Sc7Ti4N12 (space group P1), (2-12) surface plane; DFT (r2SCAN); surface energy γ: 1.30 J/m2
CsCdIBr2 (space group P4/mmm), (102) surface plane; DFT (r2SCAN); surface energy γ: 0.13 J/m2